First-principles data

Q: What does RPBE on rescaled r2SCAN geometries give for a suspended (110)-oriented film, 1.77 nm in thickness, of Ir (#225) (at 300 K, for charge transport in the [001] direction in a slab of 13 atomic planes) (remark: not checked against measurements)?
A: The ballistic conductance per unit width is 27.5 G₀/nm, the ballistic conductance normalised to cross-sectional area is 1.19 ×10¹⁵ S/m², the ratio of ballistic conductance per cross-sectional area to that of the bulk is 0.594 and the CRTA conductivity divided by the bulk value at identical τ is 0.356.

Q: What does RPBE on rescaled r2SCAN geometries give for a suspended (111)-oriented film, 1.12 nm in thickness, of CoSi2 (#225) (11 atomic layers, symmetric Si termination, as-cut d_12 = 1.53 Å to the subsurface Si layer, T = 300 K, I ∥ [10-1]) (remark: not checked against measurements)?
A: The ballistic conductance per unit width is 10.1 G₀/nm, the ballistic conductance normalised to cross-sectional area is 0.686 ×10¹⁵ S/m², the ratio of ballistic conductance per cross-sectional area to that of the bulk is 0.876 and the CRTA conductivity divided by the bulk value at identical τ is 0.589.

Q: What does DFT (r2SCAN) give for a suspended (111)-oriented film, 1.37 nm in thickness, of Mo (#229) (at 300 K, for charge transport in the [1-21] direction in a slab of 15 atomic planes) (remark: not checked against measurements)?
A: The ballistic conductance per unit width is 8.26 G₀/nm, the ballistic conductance normalised to cross-sectional area is 0.469 ×10¹⁵ S/m², the ratio of ballistic conductance per cross-sectional area to that of the bulk is 0.393 and the CRTA conductivity divided by the bulk value at identical τ is 0.126.

Task: estimate the DFT (r2SCAN) result for a suspended (10-10)-oriented film, 1.12 nm in thickness, of MoP (#187) (asymmetric slab of 8 atomic layers, ordered H adlayer of 9.7 atoms/nm² on the P-terminated top surface, T = 300 K, transport along [1-210]) (remark: not checked against measurements).
Answer: ballistic conductance per unit width 7.26 G₀/nm, ballistic conductance normalised to cross-sectional area 0.502 ×10¹⁵ S/m², ratio of ballistic conductance per cross-sectional area to that of the bulk 0.837, CRTA conductivity divided by the bulk value at identical τ 0.579 and ballistic conductance normalized to the clean-film value in the same crystallographic direction 0.906